[HSE06] Hg2O8Te2W (space group C2/c, no. 15): calculated energy gap = 4.22 eV
[PBEsol] AlMgPd2 (space group Fm-3m, no. 225): net magnetization = 0.00 Bohr magnetons per atom
[r2SCAN] double perovskite Ba2MgMoO6: heat of formation = -2.89 eV/atom
[r2SCAN+rVV10] CsNaTe2Zn (space group C2/c, no. 15): density ρ = 4.41 g/cm3, formation energy ΔEcp relative to the most competing phases = 24 meV atom⁻¹, atomisation energy per atom = 2.68 eV/atom
[r2SCAN+rVV10] potassium tetraselenotungstate (space group Pnma, no. 62): calculated lowest direct bandgap = 1.37 eV
[r2SCAN+rVV10] Cs2NaSbSe4 (space group I-42m): net magnetization = 0.00 Bohr magnetons per atom
[r2SCAN] SrAu5 (space group P6/mmm): net magnetization = 0.00 Bohr magnetons per atom
[r2SCAN+rVV10] CaIn2Te4 (space group Cccm, no. 66): calculated lowest direct bandgap = 1.43 eV
[r2SCAN] AuCdSb (space group F-43m, no. 216): total solar absorptance of a smooth, flat surface = 44 %, plasmonic quality factor −ε1/ε2 at 300 nm = 0.71, reflectance R at λ = 300 nm = 58 %, visible light transmittance of a film 10 nm thick = 17 %
[r2SCAN] CaAc3P2Te2 (space group R-3m): frequency of the lowest Γ-point optical mode = 50 cm⁻¹, highest zone-centre vibrational wavenumber excluding the longitudinal-optical (LO) shift = 254 cm⁻¹
[r2SCAN] KCdZn3P3 (space group R3m): heat of formation = -0.33 eV/atom
[r2SCAN+rVV10] potassium diiodoaurate (space group I-42m, no. 121): net magnetization = 0.00 Bohr magnetons per atom
[r2SCAN] tantala (space group Pmmn, no. 59), temperature: 300: wave-like tunneling fraction of the lattice thermal conductivity at room temperature from the Boltzmann transport equation with r2SCAN = 5 %, fractional four-phonon contribution to the inverse lifetime of heat-carrying phonons at room temperature from Boltzmann transport theory at the r2SCAN level = 11 %
[r2SCAN] La2YBi3Te2 (space group I4/mmm), wavelength: 633, thickness: 10: smallest principal plasma frequency ħω_p = 1.29 eV, reflectance R at λ = 633 nm = 35 %, plasmonic quality factor −ε1/ε2 at 633 nm = 0.00, lightness index L* = 72, CIELAB red–green component = -10, CIELAB b* = 4
[a learned potential, quasi-harmonic to first order, on a structure that the potential relaxed and DFT didn't] CaIr2PSi (space group I4mm, no. 107): average linear thermal expansion coefficient at room temperature (machine-learning potential) = 8.2 ×10⁻⁶ K⁻¹, mean linear thermal expansion coefficient from 300 to 1000 K predicted by a machine-learning potential = 8.9 ×10⁻⁶ K⁻¹, thermodynamic Grüneisen parameter at room temperature computed with a machine-learned interatomic potential = 1.74, (∂P/∂T)_V at room temperature from a machine-learned interatomic potential = 4.01 MPa/K, axial thermal expansivity along a at room temperature using a machine-learned force field = 6.4 ×10⁻⁶ K⁻¹, linear thermal expansion coefficient along the b axis at room temperature from a machine-learned potential = 6.4 ×10⁻⁶ K⁻¹
[isotropic Eliashberg theory in PBEsol] calcium monocarbide (space group C2/m, no. 12): superconducting transition temperature from isotropic Eliashberg theory = 0.1 K
[r2SCAN] SrAu2Ga2 (space group P4/nmm): heat of formation = -0.64 eV/atom
[r2SCAN] strontium aluminosilicate (space group P-3, no. 147) (remark: without LO-TO splitting): top zone-centre optical mode = 1180 cm⁻¹
[r2SCAN+rVV10] S2SnTa (space group P-6m2, no. 187): density ρ = 7.29 g/cm3, atomisation energy per atom = 5.46 eV/atom, N(EF) = 0.256 per eV per atom [experimental value: S2SnTa (P63/mmc): density 7.31 g/cm³ (density from cell, neutron powder diffraction)]
[r2SCAN+rVV10] AgBeF4Li (space group I-4, no. 82): net magnetization = 0.00 Bohr magnetons per atom
[r2SCAN] zirconium tritelluride (space group Cmcm, no. 63): vF (rms) = 8.33 10⁵ m/s, r2SCAN Drude plasma frequency averaged in the layer plane = 5.63 eV
[r2SCAN] LiCu2AlP2 (space group P-4m2): density ρ = 4.27 g/cm3, formation energy ΔEcp relative to the most competing phases = 113 meV atom⁻¹, atomisation energy per atom = 3.68 eV/atom
[r2SCAN] SY2 (space group R-3m, no. 166): heat of formation = -1.47 eV/atom
[r2SCAN+rVV10] CsCuMgS2 (space group I-4m2, no. 119) (remark: without LO-TO splitting): top zone-centre optical mode = 360 cm⁻¹